DFT results

TiNb2Si6 (space group C222) | r²SCAN | volume: 14 Å³ per atom
Ag<sub>2</sub>SeO<sub>4</sub> (space group Fddd), (001) surface plane, 9.4 Å film | r²SCAN | surface energy γ: 0.4 J m⁻²
Ta<sub>5</sub>S<sub>8</sub>, W on the Ta site (W<sub>Ta</sub>) (site 1 of 3) in a sheet, 1 in 10 | vdW-DF2 | work function: 6.1 eV
Li<sub>2</sub>BaCd<sub>2</sub>Ge<sub>2</sub> (space group R-3m), Ga on the Ge site (Ga<sub>Ge</sub>), 1 in 8 | r²SCAN | a-axis lattice constant: 4.599 angstrom | unit-cell parameter c: 26.32 angstrom | average distance from the dopant site to its 10 nearest neighbors: 3.060 angstrom | ΔV<sub>atom</sub>/V<sub>atom</sub>: 0.379 %
ordered FeTe<sub>0.25</sub>Se<sub>0.75</sub>S (space group Cm) | mBEEF | orientationally averaged effective hole mass (harmonic average): 0.664 m_e | ΔH<sub>mix</sub> relative to FeSeS (P2/m) and FeTeS (P2/m): 20.18 meV/atom
Y<sub>3</sub>Bi<sub>2</sub>S (space group P-3m1), (11-20) surface plane, 8.4 Å film | HSEsol (remark: doubtful: it includes the strain energy of another functional's geometry) | surface energy γ: 1.0 J m⁻²
Al5Se8, (001) film, about 10 Å thick, with Te for the outermost Se | HSE | calculated electronic band gap: 0.0 eV
Sr<sub>2</sub>AgCu<sub>3</sub>P<sub>4</sub> (space group C222), Ni on the Cu site (Ni<sub>Cu</sub>) (5-fold site), 1 in 9 | r²SCAN | mean density of states in a window of roughly ±0.4 eV centred on E<sub>F</sub>: 0.346 states/eV per atom
MgTi<sub>4</sub>N<sub>5</sub> (space group Immm), (001) surface plane, 22.4 Å film | r²SCAN | calculated electronic band gap: 0.0 eV
ordered In<sub>0.5</sub>Ga<sub>0.25</sub>Al<sub>0.25</sub>P (space group Amm2), neutral In vacancy defect (Vac<sub>In</sub>), 32-atom cell, from the pure elements | PET-OMat-S (machine-learned potential) | E<sub>form</sub>: 4.0 eV
BaPtZn<sub>3</sub> (space group I4mm) | GGA-PBEsol | minimum optical phonon frequency ω<sub>min</sub> at the Γ point (imaginary modes negative): 62.18 1/cm
ordered LaP<sub>0.8</sub>Sb<sub>0.2</sub> (space group C2/m), neutral La vacancy defect (Vac<sub>La</sub>) (next to 5 P and 1 Sb), 30-atom cell, from the pure elements | MS-PBEl (remark: doubtful: it includes the strain energy of another functional's geometry) | E<sub>form</sub>: 6.8 eV
NiTi (space group Pnma), Nb substituting for Ti, 1 in 16 | r²SCAN+SOC (remark: doubtful: it includes the strain energy of another functional's geometry) | substitutional energy: 0.6 eV
NiAs-type IrSn, Zr on the Sn site (Zr<sub>Sn</sub>), 6.25% Zr | GGA-PBEsol | mean density of states in a window of roughly ±0.4 eV centred on E<sub>F</sub>: 0.469 states/eV per atom
Hf2Pd3In (space group P-3m1) | HSE | calculated electronic band gap: 0.0 eV
Sc5Pd4Au (space group P4/mmm), (101) surface, 12.8 Å film | HSE12 | mean density of states in a window of roughly ±0.2 eV centred on E<sub>F</sub>: 0.453 states/eV per atom
Sr<sub>2</sub>PtZn<sub>3</sub>Ge<sub>4</sub> (space group P-4m2), neutral Zn vacancy defect (Vac<sub>Zn</sub>) (5-fold site), 30-atom cell | r²SCAN | average nearest-neighbor outward relaxation at the defect site: -0.093 angstrom | largest displacement of a host atom: 0.324 angstrom
Hf<sub>4</sub>Ti<sub>4</sub>C<sub>5</sub> (space group R3m), Si on the C site (Si<sub>C</sub>) (site 3 of 3), 1 in 10 | HISS | mean density of states in a window of roughly ±0.4 eV centred on E<sub>F</sub>: 0.324 states/eV per atom
CeNi<sub>2</sub>P<sub>2</sub> (space group I4/mmm) | r²SCAN (remark: doubtful: the average over energy may be far from the value at the Fermi level itself, and can even change the other way) | mean density of states in a window of roughly ±0.4 eV centred on E<sub>F</sub>: 1.519 states/eV per atom
Ti<sub>4</sub>C<sub>3</sub>N (space group Pm-3m), S on the N site (S<sub>N</sub>), 1 in 4 | GGA-PBEsol (remark: doubtful) | substitutional energy: 2.2 eV
MgNb<sub>2</sub>S<sub>4</sub> (space group Pnnm) | DFT-LDA (remark: doubtful: it includes the strain energy of another functional's geometry) | formation energy per atom: -1.4 eV per atom
MgAg<sub>8</sub>In<sub>2</sub> (space group C2/m), (100) surface plane, 14.3 Å film | r²SCAN | work function: 4.1 eV
TlAlPo<sub>2</sub> (space group I4/mcm), (101) surface plane, 8.1 Å film | mTASK | ionisation energy: 4.8 eV
W2SeTe3 (space group P2/m), sheet, 2 layers | TASK | ionisation energy: 4.4 eV
KNa<sub>2</sub>P (space group Pmmn), (100) surface plane, 14.7 Å film | r²SCAN | calculated lowest direct bandgap: 0.658 eV
Cs2InBiI6 (cesium indium bismuth iodide) (space group #148), (10-10) face, 7.7 Å thick film | r²SCAN | ionisation energy: 5.7 eV
Sn<sub>2</sub>OF<sub>5</sub> (space group C2/m), S on the O site (S<sub>O</sub>), 1 in 4 | r²SCAN | calculated widest DOS gap near the Fermi level E<sub>F</sub>: 2.644 eV | calculated HOMO-LUMO energy gap ΔE<sub>HL</sub>: 2.644 eV
B2 CoGa (space group Pm-3m), Ta substituting for Co, 1 in 16 | r²SCAN (remark: doubtful: the cells may be in different spin or electronic states, so their differences needn't come from the stated change) | substitutional energy: 0.8 eV
ordered Mg<sub>0.5</sub>Hg<sub>0.5</sub>S, slab cut parallel to the (010) plane, about 9 Å thick (on the ordered crystal's own axes), with Zn for the outermost Hg | vdW-DF3-opt1 | calculated lowest direct bandgap: 1.828 eV
V<sub>2</sub>Sn (space group I4/mmm), (101) surface plane, 15.2 Å film | HSE12 (remark: doubtful: it includes the strain energy of another functional's geometry) | surface energy γ: 1.9 J m⁻²
Sc<sub>2</sub>Ru<sub>3</sub>Co (space group R-3m) | BEEF-vdW | mean density of states in a window of roughly ±0.4 eV centred on E<sub>F</sub>: 1.060 states/eV per atom | spin polarisation near the Fermi level: -18.50 % | maximum spin magnetic moment on a single atom: 0.836 μB
TaNb<sub>2</sub>Rh<sub>3</sub> (space group P4/mmm), W on the Ta site (W<sub>Ta</sub>), 1 in 4 | OFR2 (remark: doubtful: it includes the strain energy of another functional's geometry) | substitutional energy: 0.6 eV